First-principles data

| formula | space group | functional | result |
|---|---|---|---|
| Rh2TaSn | I4/mmm | DFT (r2SCAN) | electrons per atom (filled shells, Sn 5p) 2.8; band centre from the Fermi level (filled shells, Sn 5p) -4.58 eV |
| rhombohedral NbCo4Ga3 | R-3m | DFT (r2SCAN) | electrons per atom (filled shells, Ga 4p) 2.4; band centre from the Fermi level (filled shells, Ga 4p) -4.13 eV |
| Fr3OI | P63/mmc | r2SCAN+rVV10 | electrons per atom (filled shells, O 2p) 5.4; band centre from the valence band top (filled shells, O 2p) -0.15 eV; electrons per atom (filled shells, I 5p) 5.7; band centre from the valence band top (filled shells, I 5p) -2.71 eV |
| hexagonal Ba3NdRu2O9 | P63/m | DFT (r2SCAN) | electrons per atom (filled shells, O 2p) 5.0; band centre from the valence band top (filled shells, O 2p) -3.28 eV |
| In | Im-3m | DFT (r2SCAN) | electrons per atom (filled shells, In 5s) 1.3; band centre from the Fermi level (filled shells, In 5s) -4.45 eV; electrons per atom (filled shells, In 5p) 1.7; band centre from the Fermi level (filled shells, In 5p) -3.56 eV |
| Y2FeCo | R3m | r2SCAN+rVV10 | electrons per atom (filled shells, Y 4d) 2.0; band centre from the Fermi level (filled shells, Y 4d) -1.67 eV; electrons per atom (filled shells, Fe 3d) 6.9; band centre from the Fermi level (filled shells, Fe 3d) -2.27 eV; electrons per atom (filled shells, Co 3d) 7.9; band centre from the Fermi level (filled shells, Co 3d) -2.13 eV |
| Pa3Hg | P4/mmm | DFT (r2SCAN) | electrons per atom (filled shells, Pa 6d) 3.0; band centre from the Fermi level (filled shells, Pa 6d) -1.91 eV; electrons per atom (filled shells, Pa 5f) 1.7; band centre from the Fermi level (filled shells, Pa 5f) -0.86 eV; electrons per atom (filled shells, Hg 5d) 9.7; band centre from the Fermi level (filled shells, Hg 5d) -7.99 eV |
| Sr3Co2TaO9 | C2 | r2SCAN+U | electrons per atom (filled shells, Co 3d) 6.8; band centre from the valence band top (filled shells, Co 3d) -4.86 eV; electrons per atom (filled shells, Ta 5d) 2.4; band centre from the valence band top (filled shells, Ta 5d) -4.12 eV; electrons per atom (filled shells, O 2p) 5.1; band centre from the valence band top (filled shells, O 2p) -2.56 eV |
| tetragonal Zr2TiInC | P4/mmm | DFT (r2SCAN) | electrons per atom (filled shells, In 5p) 2.6; band centre from the Fermi level (filled shells, In 5p) -2.35 eV; electrons per atom (filled shells, C 2p) 3.4; band centre from the Fermi level (filled shells, C 2p) -3.48 eV |
| trigonal PdAuBi2 | P-3m1 | DFT (r2SCAN) | electrons per atom (filled shells, Pd 4d) 9.3; band centre from the Fermi level (filled shells, Pd 4d) -3.13 eV; electrons per atom (filled shells, Au 5d) 9.7; band centre from the Fermi level (filled shells, Au 5d) -4.59 eV; electrons per atom (filled shells, Bi 6s) 1.9; band centre from the Fermi level (filled shells, Bi 6s) -10.94 eV |
| rhombohedral SrCuAu4Al2 | R-3m | DFT (r2SCAN) | electrons per atom (filled shells, Cu 3d) 9.8; band centre from the Fermi level (filled shells, Cu 3d) -2.74 eV; electrons per atom (filled shells, Au 5d) 9.7; band centre from the Fermi level (filled shells, Au 5d) -5.20 eV; electrons per atom (filled shells, Al 3p) 2.6; band centre from the Fermi level (filled shells, Al 3p) -3.74 eV |
| ZnN4H8Cl2 | C2/m | r2SCAN+rVV10 | electrons per atom (filled shells, Zn 3d) 10; band centre from the valence band top (filled shells, Zn 3d) -4.56 eV; electrons per atom (filled shells, N 2p) 3.9; band centre from the valence band top (filled shells, N 2p) -5.44 eV; electrons per atom (filled shells, H 1s) 0.4; band centre from the valence band top (filled shells, H 1s) -6.56 eV |